Computed values

Q: What does B3LYP-D4/C-PCM with 12 explicit outer waters give for Mn(NH3)6³⁺ (aq) (octahedral, S = 2)?
A: The dav(Mn–N_ammine) is 2.131 Å, the H-bond count with outer waters (solute as donor) is 8 and the hydrogen-bond number NHB (donor: outer waters, acceptor: solute) is 0.00.

Q: What does B3LYP-D4/C-PCM with 12 explicit outer waters give for [Mn(NH3)3(OH)(H2O)]⁺ dissolved in water (trigonal bipyramidal, sextet)?
A: The dav(Mn–N_ammine) is 2.229 Å, the mean bond length ⟨Mn–OH⟩ is 2.052 Å, the mean Mn–O(H2O) bond length is 2.299 Å, the H-bond count with outer waters (solute as donor) is 6 and the hydrogen-bond number NHB (donor: outer waters, acceptor: solute) is 3.